Computed values

- am-InGaZnO4, Zn atom (bonded to 4 O; 3.71 Å from the defect) at an O vacancy holding two H (charge +2; as one H on metal and a hydroxyl; the missing O was bonded to 2 In, 1 Ga and 1 Zn; nearest metals Ga at 2.0 Å, In at 2.2 Å, Zn at 2.5 Å, In at 2.5 Å and Zn at 3.2 Å): DFT (r2SCAN) (remark: not checked against measurements; a learned potential made the glass; without the cell's charged background, about 0.2 eV higher per unit of positive charge; with the core hole its sign may differ) initial-state Zn 1s binding energy relative to the average for zinc in the defect-free film 0.43 eV, change in the atom's initial-state Zn 1s binding energy on introducing the defect 0.06 eV
- the aqueous cleavage of the Ga-P bond of GaCl2(H2O)-PH2 (a cluster model of GaP) by HF, 3 further explicit waters, etchant at 1 mol/L, a path on which the metal first binds the new group: r2SCAN-D4/SMD//B3LYP-D4 (remark: this method missed its lab check; the change with temperature is unreliable; the metal has fewer neighbors than in many solids, so may react far more easily than its film; the metal may hold too few waters; ωB97M-V's barriers on metals are below measured ones) log10 of the reaction rate per bond in 1/s from the Eyring equation at 80 °C with 1 M etchant 7.6